Simulation summary

compound  case  method  remark  result
(0001)-oriented β-Si3N4 with surface concentrations of 6.0 × 10¹⁴ OH/cm² and 6.0 × 10¹⁴ NH/cm²  C atom (in C12H33HfN4; bonded to 3 H and C; one of 4 alike) of reacted Hf(NEtMe)4 (turned into C12H33HfN4 (with H from the slab, on O)), adsorbed at an areal density of 0.67/nm²  HSE06 ΔSCF on r2SCAN+rVV10 geometries  not checked against measurements; the surface is metastable, as it has a lower form; other products may be lower  core-level C 1s binding-energy shift (relative to C bonded to 3 H and C in gaseous Hf(NEtMe)4) 0.31 eV
Ge vacancy near the SiO2/Si0.75Ge0.25(110) interface (Si0.75Ge0.25 strained to Si)  8.7 Å deep on the Si0.75Ge0.25 side of interface 1, site with 2 Ge and 2 Si bonds, EF = E_VBM(Si0.75Ge0.25), μ from Ge  r2SCAN meta-GGA  one site in one model; not checked against measurements  formation energy (charge +2) 4.20 eV; formation energy (charge +1) 3.74 eV; formation energy (charge 0) 3.48 eV; formation energy (charge -1) 3.73 eV; formation energy (charge -2) 4.37 eV; formation energy (charge -3) 5.30 eV
reaction Ru(C6H6)(tmm)* → Ru(C6H6)* + tmm* on Ru(0001) precovered with 3.1 tmm per nm²  1.59 nm² cell, tmm: trimethylenemethane  r2SCAN+rVV10//rev-vdW-DF2  the same calculation in rev-vdW-DF2 missed its lab check on clean surfaces' barriers; the clean surface's value is doubtful; only an estimate, as no saddle converged; it binds differently on the clean surface  energy of the transition state less that on the clean surface, both relative to the gas 6.02 eV
reactant complex of the gas-phase oxidative addition Ir(hfac)(CO) + HI → IrH(hfac)I(CO)  singlet; hfac: hexafluoroacetylacetonate  r2SCAN-D4//ωB97X-D3(BJ)  not checked against measurements  enthalpy at 298 K relative to the separated reactants -134.5 kJ/mol
hydroxylated α-Al2O3(0001) surface with 5.1 terminal and 5.1 bridging OH groups per nm²  C atom (bonded to H and 2 C; one of 3 alike) of intact adsorbed pyridine, adsorbed at an areal density of 0.73/nm²  r2SCAN ΔSCF on r2SCAN+rVV10 geometries  not checked against measurements; a bond of the surface opens  core-level C 1s binding-energy shift (relative to C bonded to H and 2 C in gaseous pyridine, a mean over 3 such atoms) 0.60 eV; initial-state part of the C 1s shift (relative to C bonded to H and 2 C in gaseous pyridine, a mean over 3 such atoms) 1.51 eV; final-state (screening) part of the C 1s shift (relative to C bonded to H and 2 C in gaseous pyridine, a mean over 3 such atoms) -0.91 eV
amorphous phase of GeSe  reaction Ge-Ge + HCl → Ge-Cl + H-Ge of one molecule with one Ge-Ge bond, at one typical 2.5 Å bond, attacked Ge bonded to 3 Se and 1 Ge, leaving Ge bonded to 4 Ge at 82°, 107° and 112° to the bond  r2SCAN on r2SCAN+rVV10 geometries  the same calculation in r2SCAN+rVV10 missed its lab check on reaction energies; a learned potential made the glass  reaction energy (from the free gas and the empty glass, negative if favourable) 0.38 eV
a-Ga-Zn-O (cation ratio Ga:Zn = 1:1)  O atom (bonded to 2 Ga and 1 Zn; to 2 Ga without the defect; 3.22 Å from the defect) at an O vacancy holding two H (charge +2; as one H on metal and a hydroxyl; the missing O was bonded to 2 Ga and 1 Zn; nearest metals Ga at 1.5 Å, Zn at 2.4 Å, Ga at 2.5 Å, Zn at 3.1 Å and Zn at 3.3 Å)  r2SCAN meta-GGA  such values missed their lab check; a learned potential made the glass  quadrupole coupling C_Q of ¹⁷O 5.82 MHz; field-gradient asymmetry η 0.44
bare cobalt (0001) substrate  band of the bend of NH bonded to C and two Co (mixed with the bend of CH bonded to two C; C-C stretch of CH bonded to two C; the 2nd highest in wavenumber of 3 such; one mode per cell) at the reacting site after the step aniline → NHPh* + H* (aniline dissociates at a bond to H), in-plane cell area of 0.8 nm²  r2SCAN+rVV10  the product may have lower forms  share of the named motion in the band 23 %
SiHCl2 on the Co/Si-terminated CoSi(100) surface at an initial Si adatom coverage of 13.7 nm⁻²  in-plane cell area 1.17 nm²  rev-vdW-DF2  this method missed its lab check on clean surfaces  formation energy (against HCl(g), SiH4(g) and H2(g)) -2.49 eV; change in adsorption energy from the clean surface (positive if weaker) 0.62 eV
amorphous Ga-Zn oxide (Ga:Zn = 5:1)  Ga atom (bonded to 5 O at 1.87 to 1.98 Å), defect-free, quenched sample 7  LAK on r2SCAN geometries  such values missed their lab check; a learned potential made the glass  quadrupole coupling C_Q of ⁷¹Ga 13.9 MHz
Sn diffusion along the coincidence interface of Cu(111) with Ti(0001)  matched at 4:3 surface cells, rotated by 30°, Ti strained by -0.6% and -0.6%  r2SCAN meta-GGA  this method missed its lab check; an idealized interface  energy of the substitutional Sn above the most stable state of Sn there 0.00 eV; energy of the pair of substitutional Sn and a vacancy on Cu sites above the most stable state of Sn there 0.22 eV
reaction Ni(tmeda)(CH3)Cl* + H* → Ni(tmeda)Cl* + CH4* on Al-terminated NiAl(100)  tmeda: tetramethylethylenediamine  r2SCAN+rVV10//rev-vdW-DF2  the same calculation in rev-vdW-DF2 missed its lab check; a bond is so stretched that an adsorbate may be little more than its pieces  activation barrier from the separately adsorbed reactants 1.21 eV